Calculated properties

## CoH(PF3)4* → Co(PF3)4* + H* on Si-terminated CoSi2(111) with 6.1 Si/nm² preadsorbed, supercell area of 1.49 nm²
rev-vdW-DF2 results
remark: the barrier may be too low, as DFT didn't follow the whole path
Co–H distance in the transition state, breaking bond: 2.28 angstrom
ν‡ (magnitude of the imaginary frequency, fixed slab): 24 1/cm
net QTAIM charge on the adsorbate in the transition state: -0.98 e
ΔZPE‡ (forward): -0.09 eV